{"compound": "Pt3Cu7", "space_group": "P-1", "system": "V_Pt^{×} (next to 10 Cu and 2 Pt), 30-atom cell, Pt-rich", "method": "MACE-MPA-0 (machine-learned potential)", "E_form [eV]": 1.46}
{"compound": "Zr2TiMo3N6", "space_group": "P312", "system": "V_Mo^{×} (site 2 of 3), 36-atom cell, from the pure elements", "method": "SevenNet-0 (machine-learned potential)", "E_form [eV]": 1.98}
{"compound": "Zr2Sn", "space_group": "I4/mcm", "system": "B_i^{×}, 24-atom cell, Zr-rich", "method": "hybrid DFT (HSE06)", "remark": "doubtful: it includes the strain energy of another functional's geometry", "E_form [eV]": 1.10}
{"compound": "AuSn3", "space_group": "C2", "system": "Sn_Au^{×}, 32-atom cell, Sn-rich", "method": "DFT (r2SCAN)", "remark": "doubtful: it includes the strain energy of another functional's geometry", "E_form [eV]": 1.28}